Calculated properties

r²SCAN gives CaIn4P4 (space group P63mc) (no spin) a ΔEf of -0.58 eV per atom.
vdW-DF3-opt2 predicts that anatase TiO2 (space group I41/amd) has a ΔEf of -3.26 eV per atom. In experiments on TiO2 (I41/amd), the formation enthalpy is -940 kJ/mol (anatase, 298 K).
r²SCAN+rVV10 predicts that Lu2CI2 (space group R-3m) has a ΔEf of -1.17 eV per atom.
r²SCAN predicts that LaYb (space group Pm-3m) has a ΔEf of -0.01 eV per atom.
r²SCAN+rVV10 predicts that ordered In0.5Ga0.5S (space group P-1) has a ΔEf of -0.70 eV per atom.
r²SCAN+rVV10 predicts that LiSrCuO3 (space group Amm2) has a ΔEf of -1.80 eV per atom.
r²SCAN predicts that PdCu3N (space group Pm-3m) has a ΔEf of 0.05 eV per atom.
r²SCAN predicts that Sc2RhIr (space group P4/mmm) has a ΔEf of -1.11 eV per atom.
r²SCAN+rVV10 gives Bi2S2IBr (space group Pmm2) a ΔEf of -0.52 eV per atom.
PBEsol gives IrPtP (space group F-43m) a ΔEf of -0.35 eV per atom.
r²SCAN predicts that Nd2WO6 (space group P212121) has a ΔEf of -3.22 eV per atom. Experiment gives Nd2WO6 (C2/c) a formation enthalpy of -2831 kJ/mol.
r²SCAN predicts that W4Cr (space group I4/m) has a ΔEf of 0.10 eV per atom.
PBEsol predicts that ordered LiHg0.5Cd0.5 (space group F-43m) has a ΔEf of -0.34 eV per atom.
r²SCAN+rVV10 predicts that CaPbPoTe (space group P4/mmm) has a ΔEf of -1.09 eV per atom.
r²SCAN predicts that Na2PdH4 (space group I4/mmm) has a ΔEf of -0.28 eV per atom.
r²SCAN gives Th2(CN2)N2 (space group P-3m1) a ΔEf of -1.47 eV per atom.
r²SCAN gives LiBrCl2 (space group R-3m) a ΔEf of -1.04 eV per atom.
r²SCAN predicts that Sc2Mo2AlC2N (space group P6_3/mmc) has a ΔEf of -0.86 eV per atom.
r²SCAN predicts that Mg2Pd2Sn (space group R-3m) has a ΔEf of -0.56 eV per atom.
r²SCAN predicts that Sc2NiAs (space group Amm2) has a ΔEf of -1.00 eV per atom.
r²SCAN+rVV10 gives LaRuH4 (space group Ama2) a ΔEf of -0.56 eV per atom.
PBEsol predicts that Ra4AuHg2Tl (space group R-3m) has a ΔEf of -0.46 eV per atom.
r²SCAN+rVV10 gives KN3 (space group Pa-3) a ΔEf of -0.20 eV per atom. In experiments on KN3 (I4/mcm), the formation enthalpy is -0.00358 eV/atom.
r²SCAN predicts that Th(UO2)6(SO4)8 (space group Fm-3) has a ΔEf of -2.31 eV per atom.
r²SCAN+rVV10 gives AgAu2I3 (space group C222_1) a ΔEf of -0.05 eV per atom.
r²SCAN predicts that AcB3S6 (space group R3) has a ΔEf of -1.05 eV per atom.
r²SCAN gives ZrZnGe (space group I4/mmm) a ΔEf of -0.60 eV per atom.
r²SCAN predicts that Be4WO7 (space group F-43m) has a ΔEf of -2.72 eV per atom.
r²SCAN gives LiCd2Ge (space group Fm-3m) a ΔEf of 0.01 eV per atom.
r²SCAN gives BaCuIrS3 (space group Cmcm) a ΔEf of -0.95 eV per atom.
r²SCAN predicts that BaMgBiH (space group P3m1) has a ΔEf of -0.80 eV per atom.
r²SCAN predicts that HfTiMo (space group Cmcm) has a ΔEf of -0.03 eV per atom.